First-principles data

corundum (Al2O3), Be_Al, charge +1, spin 1, about C1 symmetry, nucleus: Al with 6 O at 1.82 to 1.98 Å, 1.89 Å from the atom with the most spin; r2SCAN on HSE06 geometries; ²⁷Al CQ -2.34 MHz; net spin within the atom's Voronoi cell -0.007 electrons
wurtzite AlN (space group P63mc), Ge on Al's site next to Li on Al's site, charge +1, spin 1, about C1 symmetry, nucleus: Al with 4 N at 1.86 to 1.89 Å, 1.89 Å from the atom with the most spin; HSE06 hybrid DFT (remark: the ground state is unsure; the sign means little, as η is near 1); ²⁷Al CQ 4.05 MHz; ηQ 0.95